First-principles data

HSE06 on r2SCAN geometries predicts that an O atom (bonded to 3 In and 1 Zn; 3.71 Å from the defect) at an O vacancy (charge 0; the missing O was bonded to 3 In and 1 Ga; nearest metals In at 2.2 Å, Ga at 2.2 Å, In at 2.4 Å, In at 2.8 Å and In at 3.0 Å) in low-density a-InGaZnO4 (ρ = 5.53 g/cm³) (remark: such values missed their lab check; a learned potential made the glass) has a C_Q(¹⁷O) of -1.58 MHz.